First-principles data

1. CoCrWO6 (space group P4_2nm): r2SCAN+U energy above hull 50 meV/atom, density 7.18 g/cm³
2. Sc6Cu5Au (space group Cmmm): r2SCAN meta-GGA unscreened plasma energy of free electrons 4.48 eV, least unscreened plasma energy over polarisations 4.30 eV, lowest plasmon 12.80 eV, plasmonic quality −ε1/ε2 at 633 nm 0.44, sunlight absorbed by an opaque piece 40 %, daylight through a 10 nm film 55 %
3. YPtGa5 (space group P4/mmm): r2SCAN meta-GGA states at the Fermi level per eV per atom of its element (Y 4d) 0.40, states at the Fermi level per eV per atom of its element (Pt 5d) 0.20, states at the Fermi level per eV per atom of its element (Ga 4s) 0.089, states at the Fermi level per eV per atom of its element (Ga 4p) 0.25
4. Fe2Ge (space group P-3m1): r2SCAN meta-GGA magnetisation 1.46 T, spin polarisation at Fermi level -44 %